Computed values

1. MnFe7(1 0 0) surface (I4/mmm, #139), 7.9-Å-thick slab: MEAM (force field) γ_surf 2.23 J/m²
2. BaScIrO6 (P312, #149): r2SCAN meta-GGA heat of formation -2.08 eV/atom
3. Au2Sn3 (P63/mmc, #194): rev-vdW-DF2 density of states within about 0.2 eV of the Fermi energy 0.441 states/eV per atom
4. Hf3TiS2Se6 (C2, #5): HSE06+D3 length of lattice vector a 12.66 Å, cell parameter along the b axis 7.310 Å, unit-cell edge length c 6.238 Å, density 6.449 g cm⁻³, ⟨d_NN⟩ 2.539 Å, interaxial angle β in the conventional cell 90.29 deg